{"compound": "lanthanum indium selenide La5InSe4", "space_group": "I4/m", "system": "under uniaxial strain of +1% in the [110] direction", "method": "PBEsol", "volume [Å³ per atom]": 29}
{"compound": "BrI", "space_group": "Cmcm", "system": "-1% biaxial strain in the (001) plane", "method": "rev-vdW-DF2", "remark": "doubtful: it relaxed to a cell whose proportions differ from the given one's by over 8%", "calculated smallest direct gap [eV]": 1.239}
{"compound": "Ag2CdSnSTe3", "space_group": "Cc", "method": "PET-OMAD-S (machine-learned potential)", "volume [Å³ per atom]": 30}
{"compound": "Nb2Co2GeTi", "space_group": "Pmc21", "method": "r2SCAN", "density [g/cm³]": 8.109, "mean distance to the nearest neighbour [Å]": 2.454, "lattice constant a [Å]": 3.744, "lattice constant b [Å]": 7.250, "lattice constant c [Å]": 6.399, "mean distance from the Ti site to its 9 nearest neighbours [Å]": 2.577}
{"compound": "potassium silver titanium selenide K2Ag2TiSe4", "space_group": "C222", "method": "LDA", "remark": "doubtful: it includes the strain energy of another functional's geometry", "formation energy [eV per atom]": -0.9}
{"compound": "ordered AgGaSe1.75Te0.25", "space_group": "P3m1", "method": "PBEsol+D3(BJ)", "remark": "doubtful: it includes the strain energy of another functional's geometry", "formation energy [eV per atom]": 0.0}
{"compound": "caesium nitrite (CsNO2)", "space_group": "P3_121", "method": "rMS-RPBEl", "calculated band gap [eV]": 2.8}
{"compound": "Na4Co3IrTe8", "space_group": "R-3m", "method": "SevenNet-l3i5 (machine-learned potential)", "volume [Å³ per atom]": 28}
{"compound": "Ag-Ni-Au compound Ag2NiAu", "space_group": "P4/mmm", "system": "under 6 GPa pressure", "method": "HISS+SOC", "mean Fermi velocity [10⁵ m/s]": 8.825}
{"compound": "sodium bismuth oxide Na5BiO5", "space_group": "C2/m", "method": "HSE06", "calculated smallest direct gap [eV]": 2.607}
{"compound": "Y2Pt4ZnGa3", "space_group": "P-4m2", "method": "SCAN", "density of states within about 0.2 eV of the Fermi level [states/eV per atom]": 0.391}
{"compound": "ordered Ca3Sn0.5Si0.5O", "space_group": "P4/mmm", "system": "+2.4% (110) biaxial strain", "method": "PBEsol+D3", "energy relative to the unstrained cell [meV/atom]": 10.64, "mean in-plane stress, positive in tension [GPa]": 3.286}